Calculated properties

According to DFT (PBE), Ga3Al2Sb5 (R3m) (remark: doubtful: the gap is so narrow that the bands may be crossed or inverted) has a calculated lowest direct bandgap of 0.138 eV. Experiment gives Al0.4Ga0.6Sb (alloy, F-43m) a band gap of 1.16 eV (300 K, cast ingot, p-type 8.6e17 to 2.8e18 cm-3, optical).
At the DFT (PBEsol) level, Sn3Ge4Si3 (Cm) shows an atomic volume of 25.3 A^3/atom.
According to DFT (PBEsol), a neutral Si monovacancy (next to 3 Pd, 2 Pt, 5 Si and 3 Ti) in Ti3Pt2Pd3Si8 (Pm) (supercell of 32 atoms) has an electronic DOS in a window of about ±0.4 eV centered on the Fermi energy of 0.504 states/eV per atom.
According to DFT (PBE), Hf substituting for Ti in rocksalt TiC (substituted fraction x = 1/16) has an electronic DOS in a window of about ±0.4 eV centered on the Fermi energy of 0.157 states/eV per atom.
At the DFT (PBEsol) level, Li3Al2GaO6 (C2/m) shows an average high-frequency dielectric constant of 3.317 and an orientationally averaged refractive index in the long-wavelength limit of 1.821.
According to DFT (PBEsol), S substituting for C in NaCl-type HfC (substituted fraction x = 1/27) has an energy of substitution of -0.92 eV.
At the DFT (PBE) level, WC-type NbN shows an electronic DOS in a window of about ±0.4 eV centered on the Fermi energy of 0.125 states/eV per atom.
According to optB88-vdW, InGa4P5(010) (Cm) (t_film = 5.8 Å) has a VBM depth below vacuum of 5.59 eV.
According to DFT (r2SCAN), the (100) surface of Ga2AlSb3 (Imm2) (6.5 Å film) has a surface energy of 0.62 J/m2.
At the MACE-MPA-0 (machine-learned potential) level, SnSi2CGe2 (P3m1) shows a ΔH_f of 0.28 eV/atom.
According to DFT (PBEsol), the (100) surface of AuIn4 (C2/m) (9.2 Å film) has a surface energy of 0.51 J/m2.
At the PBEsol0 level, a neutral Mo vacancy (next to 6 S) in MoSSe (P-6m2) (24-atom cell) (remark: doubtful: the moment doesn't fit the electron count, so bands are partly filled on this k-mesh) shows a calculated occupied-unoccupied gap of 0.000 eV, a total spin magnetic moment of the cell of 1.5 Bohr magnetons and a maximum site-projected spin moment of 0.176 Bohr magnetons.